First-principles data

With r2SCAN+rVV10//rev-vdW-DF2, we obtain for the bond-breaking step SiH4* → SiH3* + H* on fluorine-precovered molybdenum (110), 10.7 F nm⁻² (1.12 nm² cell) (remark: the same calculation in rev-vdW-DF2 missed its lab check on clean surfaces' barriers; the layer rearranges into a higher form than its reference, and a lower one may exist; an adsorbed state may be short-lived; the layer has a lower arrangement that the search missed; the top lies below the separated reactants or products) an E_a,rev (from separately adsorbed products) of 0.90 eV.